Simulation summary

crystal	symmetry	theory	remark	result
Pb2ZrNbO6	P4/mmm	PBE	-	density of states within about 0.2 eV of the Fermi energy 0.378 states/eV per atom
tetragonal ordered Sn0.25Si0.75	P-4m2, tetragonal	PET-OMat-S (machine-learned potential)	-	volume per atom 23.8 Å^3/atom
Li2BC2	I4/mmm	r²SCAN	doubtful: it includes the strain energy of another functional's geometry	formation energy 0.70 eV per atom
trigonal InAl2P2As	P3m1, trigonal	TPSS	-	computed Eg 1.45 eV